First-principles data

Crystal	System	Theory	Remark	Result
an isolated pair of neutral K and W atoms	lowest electronic state found, head-on collision, by centre-of-mass energy	scalar-relativistic MP2	not checked against measurements; lacks spin-orbit coupling, which matters here	classical turning point at 3 eV 1.983 Å; classical turning point at 10 eV 1.654 Å; classical turning point at 30 eV 1.376 Å; classical turning point at 100 eV 1.080 Å
free pair of neutral helium and tungsten atoms	lowest electronic state found, head-on collision, by centre-of-mass energy	scalar-relativistic ωB97M-V	not checked against measurements	classical turning point at 300 eV 0.4717 Å; classical turning point at 1000 eV 0.2976 Å; classical turning point at 3000 eV 0.1829 Å
free pair of neutral chlorine and arsenic atoms	lowest electronic state found, head-on collision, by centre-of-mass energy	scalar-relativistic PBE0	not checked against measurements	classical turning point at 1 eV 1.662 Å; classical turning point at 3 eV 1.596 Å; classical turning point at 10 eV 1.453 Å; classical turning point at 30 eV 1.259 Å; classical turning point at 100 eV 0.991 Å; classical turning point at 300 eV 0.734 Å
free pair of neutral krypton and ruthenium atoms	lowest electronic state found, head-on collision, by centre-of-mass energy	scalar-relativistic PBE0	not checked against measurements	classical turning point at 1 eV 2.322 Å; classical turning point at 3 eV 1.976 Å; classical turning point at 10 eV 1.688 Å; classical turning point at 30 eV 1.423 Å; classical turning point at 100 eV 1.142 Å; classical turning point at 300 eV 0.901 Å
an isolated pair of neutral F and Fe atoms	lowest electronic state found, head-on collision, by centre-of-mass energy	scalar-relativistic r²SCAN	not checked against measurements	classical turning point at 1 eV 1.292 Å; classical turning point at 3 eV 1.248 Å; classical turning point at 10 eV 1.144 Å; classical turning point at 30 eV 0.987 Å; classical turning point at 100 eV 0.755 Å; classical turning point at 300 eV 0.564 Å
free pair of neutral neon and thallium atoms	lowest electronic state found, head-on collision, by centre-of-mass energy	scalar-relativistic ωB97M-V	not checked against measurements; lacks spin-orbit coupling, which matters here	classical turning point at 1 eV 2.144 Å; classical turning point at 3 eV 1.859 Å; classical turning point at 10 eV 1.555 Å; classical turning point at 30 eV 1.292 Å; classical turning point at 100 eV 1.013 Å
free pair of neutral sulfur and barium atoms	lowest electronic state found, head-on collision, by centre-of-mass energy	scalar-relativistic ωB97M-V	not checked against measurements	classical turning point at 1 eV 1.896 Å; classical turning point at 3 eV 1.825 Å; classical turning point at 10 eV 1.659 Å; classical turning point at 30 eV 1.431 Å; classical turning point at 100 eV 1.138 Å; classical turning point at 300 eV 0.846 Å
an isolated pair of neutral Cs and La atoms	lowest electronic state found, head-on collision, by centre-of-mass energy	scalar-relativistic CCSD(T)	not checked against measurements; less sure, as one determinant describes the pair poorly	classical turning point at 1 eV 2.664 Å
an isolated pair of neutral Ar and Co atoms	lowest electronic state found, head-on collision, by centre-of-mass energy	scalar-relativistic r²SCAN	not checked against measurements	classical turning point at 300 eV 0.691 Å; classical turning point at 1000 eV 0.4885 Å; classical turning point at 3000 eV 0.327 Å
free pair of neutral phosphorus and thallium atoms	lowest electronic state found, head-on collision, by centre-of-mass energy	scalar-relativistic PBE0	not checked against measurements	classical turning point at 300 eV 0.839 Å; classical turning point at 1000 eV 0.599 Å; classical turning point at 3000 eV 0.4176 Å
free pair of neutral phosphorus and lanthanum atoms	lowest electronic state found, head-on collision, by centre-of-mass energy	scalar-relativistic PBE0	not checked against measurements	classical turning point at 1000 eV 0.572 Å; classical turning point at 3000 eV 0.3869 Å
free pair of neutral chlorine and zirconium atoms	lowest electronic state found, head-on collision, by centre-of-mass energy	scalar-relativistic LDA	not checked against measurements	classical turning point at 1000 eV 0.539 Å; classical turning point at 3000 eV 0.3681 Å